Calculated properties

Q: What does PBEsol + non-self-consistent spin-orbit coupling on rescaled r2SCAN geometries give for a free-standing 0.43 nm thick (112) film of TaP in I41md (4 atomic layers, unlike faces with the top one Ta-terminated, 300 K, current along [11-1]) (remark: not checked against measurements; very sensitive to the Fermi level)?
A: The ballistic conductance per unit width is 0.404 G₀/nm, the Sharvin conductance per unit cross section GSh/A is 0.0724 ×10¹⁵ S/m², the ballistic conductance per unit area relative to bulk is 3.07 and the σ/σ_bulk (same constant τ) is 2.83.

Q: What does r2SCAN give for an O atom (bonded to 4 In; 3.74 Å from the defect) at an O vacancy (charge +2; the missing O was bonded to 3 In and 1 Zn; nearest metals Zn at 1.9 Å, In at 2.3 Å, In at 2.6 Å, In at 2.7 Å and In at 3.2 Å) in amorphous ternary oxide containing indium and zinc in a mole ratio of 2 to 1 (remark: such values missed their lab check; a learned potential made the glass; the sign means little, as η is near 1)?
A: The ¹⁷O quadrupole coupling constant (C_Q) is -3.12 MHz and the asymmetry parameter η of the electric field gradient tensor is 0.90.

Q: What does rev-vdW-DF2 give for the bond-breaking step that turns adsorbed CH2CHCH2 into adsorbed CH2CHCH plus hydrogen adatom on Al/Ni-terminated NiAl(110) (remark: this method missed its lab check)?
A: The barrier height from the adsorbed reactant to the transition state is 0.87 eV.

Q: What does B2GP-PLYP-D3(BJ)//ωB97X-D3(BJ) give for gaseous Ge(OMe)2 (name: dimethoxogermanium) (remark: not checked against measurements)?
A: The IE_v is 9.73 eV, the adiabatic ionization energy (AIE) including structural rearrangement of the cation is 8.91 eV, the adiabatic electron affinity is 0.17 eV and the vertical detachment energy (VDE) of the anion is 0.73 eV.

Q: What does r2SCAN+rVV10 give for Ga-doped tetragonal (P42/nmc) ZrO2 with Ga on 6.25% of cation sites and compensating vacancies on 1.56% of O sites (epitaxially strained to the (111) plane of the polar phase at +3% biaxial strain, in its own lowest-energy orientation, single Zr30Ga2O63 SQS) (remark: the tetragonal cell is distorted, and is tetragonal only on average)?
A: The average Bader charge of Ga is 1.98 e, the average Bader charge of Zr is 2.69 e and the average Bader charge of O is -1.34 e.

Task: estimate the ωB97X-D3(BJ) result for gaseous POBr3 (name: tribromooxophosphorus).
Answer: P–O distance 1.454 Å, distance from the phosphorus centre to a ligand bromine atom 2.164 Å, bromine–phosphorus–bromine angle 104 deg and θ_Br-P-O 115 deg

Task: estimate the DD-PBE0 on HSE06 geometries result for the V_Al–F_O pair in sapphire (aluminium oxide) (charge 0, spin 1, about C1 symmetry, nucleus: Al with 6 O at 1.84 to 2.00 Å, 1.87 Å from the atom with the most spin).
Answer: ²⁷Al nuclear quadrupole coupling constant (NQCC) -2.19 MHz and N↑ − N↓ in the atom's Voronoi cell -0.005 electrons

Task: estimate the r2SCAN+rVV10 result for an isolated slab with 5 metal-atom layers built from bulk P42/nmc HfO2 in the (101) orientation (indexing cell 3.6 Å × 3.6 Å × 5.2 Å, NH3 uptake of 3 per 45 Å² per side) (remark: not checked against measurements; it may have no barrier to the lower form; sensitive to the arrangement of H; only metastable; the k-mesh can miss a band edge).
Answer: average ionization potential of the two surfaces 4.42 eV, electron affinity E_vac − EC (avg. of both sides) 0.61 eV and calculated band-gap energy (counting any surface states) 3.80 eV

Q: What does a collision-limit estimate on ωB97M-V//PBE0-D3(BJ) give for the gas-phase reaction BCl2(dmae) → BCl2 + dmae (dmae: 2-dimethylaminoethoxo) (remark: not checked against measurements)?
A: The maximum possible log10 k∞ at 200 °C, k∞ in s⁻¹ is -48.1, the maximum possible log10 k∞ at 300 °C, k∞ in s⁻¹ is -36.0 and the maximum possible log10 k∞ at 400 °C, k∞ in s⁻¹ is -27.5.

Task: estimate the r2SCAN+rVV10 result for the reaction WCl5 → WCl4* + Cl* at a full inhibitor layer of (dimethylamino)trimethylsilane (bound by SiMe3(NMe2) → SiC5H14N* + ½ H2; 2.0 per nm²), less one molecule per cell, on clean W(110) (1.48 nm² surface unit cell) (remark: not checked against measurements; from a constrained structure, not a true saddle).
Answer: apparent barrier (transition state vs. separated reactants) -6.58 eV and barrier height measured from the adsorbed state 0.13 eV

Q: What does PBEsol + Boltzmann transport give for face-centered cubic Cu(100) coated with a thin melt-quenched Cu2O film (38 atoms/nm² layer, averaged over 2 samples, 102 Å² surface cell) (remark: the same calculation in r2SCAN missed its lab check; a learned potential made the layer)?
A: The complement of the specularity parameter, 1 - p (0 for specular scattering) is 0.758 and the slope of film resistivity versus inverse thickness per surface, thick-film limit is 8.70 μΩ cm nm.

Task: estimate the RPBE ΔSCF on r2SCAN+rVV10 geometries result for a C atom (bonded to 3 H and N; one of 3 alike) of intact adsorbed AlH3(NMe3) on Ru(0001)-(2×2) with 0.25 ML of O in hcp sites (surface coverage 0.99 nm⁻²) (remark: its lab check passed, but had no case like this; at best metastable, as a reacted form is lower; the hole is probably overscreened in this small cell).
Answer: C 1s BE (vs. EF, one-point calibration to experiment) 285.86 eV

Q: What does HISS give for Be_Ga in wurtzite gallium(III) nitride (N↑ − N↓ equivalent to 1 μB at q = 0 and 0 μB at q = -1) (remark: this level is far from its measurements; this method missed its lab check)?
A: The E(0/−) - E_VBM is 0.90 eV and the E_CBM - E(0/−) is 3.16 eV.
As measured, GaN (P63mc) has a defect level above the valence band of 150 meV (for Be, acceptor) and a defect level above the valence band of 127 meV, or 0.127 eV (for Be, acceptor, Be-implanted and annealed, variable temperature Hall).

Q: What does HISS give for a regular Si-O bond near the interface of SiO2 on the polar faces of 4H-SiC (0.1 Å into the amorphous SiO2 from interface 1, the Si face, (0001), of 4H-SiC against SiO2, total charge 0, reaction: Si-O + H2 → Si-H + H-O) (remark: one path at one site in one model; the reactants have a lower arrangement; not checked against measurements)?
A: The forward reaction barrier is 1.42 eV and the energy of the final state relative to the initial state is 0.52 eV.

Q: What does HSE06-D3(BJ)//r2SCAN+rVV10 give for the etch step (*C)3SiH + CH3(g) → (*C)3Si• + CH4(g) (CH3• taking H) on H/4H-SiC(0001) at a coverage of one H on every surface Si site (0.98 nm² supercell) (remark: on the hexagonally stacked one of this polytype's two terraces)?
A: The calculated E_gap (thin slab, incl. surface states, before reaction) is 3.44 eV, the slab valence band maximum (VBM) including surface states, relative to vacuum, before reaction is -6.51 eV, the energy of the lowest unoccupied state of the initial slab, referenced to vacuum is -3.07 eV, the calculated electronic gap of the thin slab model at the TS geometry, counting surface states is 2.13 eV, the calculated HOMO–LUMO gap of the thin slab after the step (including surface states, any gaseous product removed) is 2.21 eV and the position of the slab's highest occupied electronic level after the step and loss of any gaseous product (vacuum level set to zero) is -5.64 eV.

Task: estimate the r2SCAN on HSE06 geometries result for V_Si in zinc-blende SiGe (an ordered alloy, charge -3, spin 1/2, about C2v symmetry, nucleus: Si with 4 Ge at 2.40 to 2.43 Å, 2.43 Å from the atom with the most spin, mean of 4 alike).
Answer: N↑ − N↓ in the atom's Voronoi cell 0.019 electrons